Simulation summary

When tetragonal La2CoPdGe4Si2 in P4mm (1 + 1 superlattice) is calculated with r2SCAN, the formation energy is -0.6 eV per atom.